Computed values

Calculations on the reactant complex of the gas-phase reaction Ru(C2H5)Cp(CO) + Si(NH2)4 → RuH(NHSi(NH2)3)(C2H5)Cp(CO) (singlet; second reactant: a molecular model of an amino group; surface modeled: silicon nitride) with ωB97M-V//ωB97X-D3(BJ) (remark: not checked against measurements) yield an enthalpy at 298 K relative to the separated reactants of -60.0 kJ/mol.
Calculations on the TaCl5···SiCl2 reactant complex on the gas-phase insertion pathway to Ta(SiCl3)Cl4 (spin-zero state) with PW6B95-D3(BJ)//ωB97X-D3(BJ) (remark: not checked against measurements) yield an enthalpy at 298 K relative to the separated reactants of -56.6 kJ/mol.
Calculations on an intermediate of the gas-phase ligand exchange AlCl3 + BH3 → AlHCl2 + BH2Cl (singlet, with both the old and the new bonds) with PBE0-D3(BJ)//ωB97X-D3(BJ) (remark: not checked against measurements) yield an enthalpy at 298 K relative to the separated reactants of -93.4 kJ/mol.
With PBE0-D3(BJ)//ωB97X-D3(BJ), we obtain for the reactant adduct in the vapor-phase protolysis step SiHCl3 + N2H4 → SiHCl2NHNH2 + HCl (spin-zero state) (remark: not checked against measurements) an enthalpy at 298 K relative to the separated reactants of -33.3 kJ/mol.
Calculations on the reactant adduct in the vapor-phase protolysis step TaCl5 + HCOOH → Ta(HCOO)Cl4 + HCl (spin-zero state) with ωB97M-V//ωB97X-D3(BJ) (remark: not checked against measurements) yield an enthalpy at 298 K relative to the separated reactants of -87.5 kJ/mol.
With ωB97M-V//ωB97X-D3(BJ), we obtain for the product-side complex on the gas-phase ligand-exchange pathway from Rh(CH2CHCH2)3 + SiH2I2 to Rh(CH2CHCH2)2I + SiH2ICH2CHCH2 (spin-zero state) (remark: not checked against measurements) an enthalpy at 298 K relative to the separated reactants of -66.9 kJ/mol.
With PBE0-D3(BJ)//ωB97X-D3(BJ), we obtain for the reactant complex of the gas-phase silylation RhCl(CO)2 + SiHCl3 → Rh(SiCl3)(CO)2 + HCl (singlet) (remark: not checked against measurements) an enthalpy at 298 K relative to the separated reactants of -59.1 kJ/mol.
Calculations on the reactant complex of the gas-phase ligand exchange AlH(CH3)2 + AlI3 → AlH(CH3)I + Al(CH3)I2 (singlet) with r2SCAN-D4//ωB97X-D3(BJ) (remark: not checked against measurements) yield an enthalpy at 298 K relative to the separated reactants of -139.4 kJ/mol.